Computed values

compound  case  functional  remark  result
hydrogen-passivated silicon (111) surface outside the reaction site  reaction SiH4(g) → SiH3* + H* (dissociative adsorption) at two neighbouring top atoms (bare Si and bare Si), 1.15 nm² surface cell  transition-state theory on HSE06-D3(BJ)//r2SCAN+rVV10  r2SCAN+rVV10 missed its lab check on barriers  decadic logarithm of the rate per available site in 1/s, from the gas phase over the barrier, at 1 Torr and 400 °C 3.8; decadic logarithm of the rate per available site in 1/s, from the gas phase over the barrier, at 1 Torr and 600 °C 3.8; decadic logarithm of the rate per available site in 1/s, from the gas phase over the barrier, at 1 Torr and 800 °C 3.7; decadic logarithm of the rate per available site in 1/s, from the gas phase over the barrier, at 1 Torr and 1000 °C 3.8; log10(k/s⁻¹) from the adsorbed state at 400 °C 10.0; log10(k/s⁻¹) from the adsorbed state at 600 °C 10.3
α-quartz SiO2(0001) with 9.7 geminal silanols per nm²  etch step (*O)Si(OH)3 + HCOOH(g) → *OH + Si(OCHO)(OH)3(g) (HCOOH breaking the last Si-O back bond; once the site has reacted with 1 H2O), 1.44 nm² cell  transition-state theory on ωB97M-V//r2SCAN+rVV10 with a CCSD(T) cluster correction  r2SCAN+rVV10 missed its lab check on barriers  log10 of the rate in s⁻¹ at which a free site reacts over the barrier with the gas at 1 Torr, 25 °C -26.5; log10 of the rate in s⁻¹ at which a free site reacts over the barrier with the gas at 1 Torr, 250 °C -15.3; log10 of the rate in s⁻¹ at which a free site reacts over the barrier with the gas at 1 Torr, 600 °C -9.2; log10(k/s⁻¹) from the adsorbed state at 25 °C -25.6; log10(k/s⁻¹) from the adsorbed state at 250 °C -9.9; log10(k/s⁻¹) from the adsorbed state at 600 °C -1.5